Computed values

HSE03 run on Ge1 O6 Si2 (C222) (remark: doubtful: it includes the strain energy of another functional's geometry) finished: energy of mixing from SiO2 and GeO2 in the P6222 structure = 3.428 meV/atom
DFT-PBEsol run on hafnium(IV) selenide (HfSe₂) (P3̄m1), Br dopant on a Se site, -0.5% biaxial strain in the (0001) plane, 1/18 doping finished: calculated widest gap near the Fermi level = 0.387 eV, calculated gap between filled and empty levels = 0.000 eV [observed: undoped HfSe2 (P-3m1): band gap 1.1 eV]
PBE+D3(BJ) run on (0001) beta-trisilicon tetranitride surface, t_film = 4.4 Å finished: electron affinity = 4.6 eV [observed: Si3N4 (amorphous): electron affinity 2.1 eV]
HSE06+D3(BJ) run on monoclinic KO₃Cl (P2₁/m), neutral Cl vacancy, 40 atoms per supercell finished: calculated gap between filled and empty levels = 3.521 eV, net spin moment of the cell = 1 μB, largest spin moment on one atom = 0.378 μB